Simulation summary

According to DFT (r2SCAN), NbNi2 (space group I4/mmm) has a lowest optical phonon at the zone centre (negative if imaginary) of 186.9 cm⁻¹.